With HSE, we obtain for a H(i) center in magnesium oxide (MgO) (charge 0, spin 1/2, about Td symmetry, nucleus: Mg with 6 O at 2.06 to 2.11 Å, 3.51 Å from the atom with the most spin, mean of 12 alike) (remark: this charge is never the stable one) a ²⁵Mg nuclear quadrupole coupling constant of -2.33 MHz, an EFG asymmetry (Vxx − Vyy)/Vzz of 0.02 and a local spin population from Voronoi analysis of 0.002 electrons.
Calculations on Mg(Si)–C(O) in α-quartz SiO2 (P3_221) (charge -1, spin 1/2, about C1 symmetry, nucleus: Mg with 3 O at 1.85 to 2.41 Å and 1 C at 2.06 Å, part of the defect, 2.06 Å from the atom with the most spin) with HSE yield a ²⁵Mg nuclear quadrupole coupling constant of 25.0 MHz, an EFG asymmetry (Vxx − Vyy)/Vzz of 0.27, a local spin population from Voronoi analysis of 0.004 electrons, a net s-electron spin within the atom's projector augmented-wave sphere of -0.004 electrons, an atomic p spin population ρp (PAW sphere) of -0.001 electrons and a d-projected spin magnetization within the atom's PAW sphere of 0.001 electrons.
Calculations on v(N)–Mg(Si) in beta-Si3N4 (charge -2, spin 1/2, on the N site with 3 Si at a mean 1.73 Å, about Cs symmetry, nucleus: Mg with 3 N at 1.99 to 2.00 Å, part of the defect, 2.72 Å from the atom with the most spin) with DD-PBE0 on HSE06 geometries yield a ²⁵Mg nuclear quadrupole coupling constant of 3.13 MHz and a local spin population from Voronoi analysis of 0.082 electrons.
Calculations on v(O)–Mg(Hf) in baddeleyite-type HfO2 (charge +1, spin 1/2, on the O site with 3 Hf at a mean 2.08 Å, about C1 symmetry, nucleus: Mg with 6 O at 2.07 to 2.18 Å, part of the defect, 2.18 Å from the atom with the most spin) with PBEsol on HSE06 geometries (remark: this charge is never the stable one) yield a ²⁵Mg nuclear quadrupole coupling constant of -7.26 MHz and a local spin population from Voronoi analysis of -0.003 electrons.
With HSE, we obtain for Mg on Si's site next to a vacancy of C in 4H-SiC (P63mc) (4H polytype, charge +1, spin 1/2, on the hexagonal site of Si and the quasi-cubic site of C, about C1 symmetry, nucleus: Mg with 3 C at 2.08 to 2.21 Å, part of the defect, 2.21 Å from the atom with the most spin) a ²⁵Mg nuclear quadrupole coupling constant of -18.7 MHz, an EFG asymmetry (Vxx − Vyy)/Vzz of 0.41, a local spin population from Voronoi analysis of 0.055 electrons, a net s-electron spin within the atom's projector augmented-wave sphere of -0.003 electrons, an atomic p spin population ρp (PAW sphere) of 0.017 electrons and a d-projected spin magnetization within the atom's PAW sphere of 0.006 electrons.
With r²SCAN on HSE06 geometries, we obtain for Mg on Ga's site next to a vacancy of N in wurtzite GaN (P63mc) (charge +1, spin 1/2, about Cs symmetry, nucleus: Mg with 3 N at 1.99 to 2.01 Å, part of the defect, 3.44 Å from the atom with the most spin) (remark: this charge is never the stable one) a ²⁵Mg nuclear quadrupole coupling constant of 26.2 MHz and a local spin population from Voronoi analysis of 0.108 electrons.